First-principles data

Zn$_{2}$AuMn (#123) by PBEsol => incompressibility 137 GPa